Computed values

Ti2NbAl5 (space group I4/mmm) was studied in r²SCAN, where its incompressibility equals 128 GPa.
Ta3NbCo4Si4 (space group P-43m) was studied in LDA, where its incompressibility equals 228 GPa.
TiVRuC (space group P-3m1) was studied in GGA-PBEsol, where its incompressibility equals 247 GPa.
Within PBEsol+SOC, MgTiAuZn (space group F$\bar{4}$3m) is found to have an incompressibility of 114 GPa.
Within GGA-PBEsol, RbKAuAs (space group P2$_{1}$/m) is found to have an incompressibility of 21 GPa.
Within HSE06, Ba$_{2}$PdAuP$_{2}$ (space group P$\bar{6}$m2) is found to have an incompressibility of 67 GPa.
Within HSE06, Nb$_{2}$AuC (space group P6$_{3}$/mmc) is found to have an incompressibility of 210 GPa.
Within MACE-MPA-0 (machine-learned potential), Nb$_{2}$Mn$_{3}$Sn (space group R$\bar{3}$m) is found to have an incompressibility of 143 GPa.
Within GGA-PBEsol, LaTaN$_{2}$Se (space group P4mm) is found to have an incompressibility of 113 GPa.
Within HSE06, CoCuSn4 (space group P4/mmm) is found to have an incompressibility of 86 GPa.
CsRbGeBr$_{4}$ (space group I4mm) was studied in GGA-PBEsol, where its incompressibility equals 18 GPa.
Sc$_{3}$OsRuAu (space group I4/mmm) was studied in PET-OMAD-S (machine-learned potential), where its incompressibility equals 136 GPa.
Zn$_{2}$ZrO$_{4}$ (space group Imma) was studied in GGA-PBEsol, where its incompressibility equals 155 GPa.
AgInGa$_{4}$Te$_{4}$Se$_{4}$ (space group P$\bar{4}$2m) was studied in SevenNet-0 (machine-learned potential), where its incompressibility equals 28 GPa.
Within MACE-MPA-0+D3(BJ) (machine-learned potential), As$_{4}$Se$_{3}$ (tetraarsenic triselenide) (space group R$\bar{3}$m) is found to have an incompressibility of 54 GPa.
Al4Sb3As (space group P21) was studied in GGA-PBEsol, where its incompressibility equals 56 GPa.
Within HSE06+D3(BJ), ZrTiS$_{4}$Br$_{3}$Cl (space group P1) is found to have an incompressibility of 27 GPa.
CsYIn$_{2}$Br$_{6}$ (space group R3) was studied in WC, where its incompressibility equals 13 GPa.
NiAsSe (space group Pmn2$_{1}$) was studied in HSE06, where its incompressibility equals 112 GPa.
Y2CuZnAs2O2 (space group P-4m2) was studied in MACE-MPA-0 (machine-learned potential), where its incompressibility equals 94 GPa.
SrGaAlS4 (space group P4/nbm) was studied in Hartree-Fock, where its incompressibility equals 33 GPa.
Within PET-OMAD-S (machine-learned potential), Sn4P5N3 (space group R3) is found to have an incompressibility of 85 GPa.
ordered In$_{0.5}$Ga$_{0.5}$Br$_{3}$ (space group C2) was studied in PET-MAD-S 1.6+D3(BJ) (machine-learned potential), where its incompressibility equals 17 GPa.
Within GGA-PBEsol, Ni4GaAs3 (space group P-6m2) is found to have an incompressibility of 154 GPa.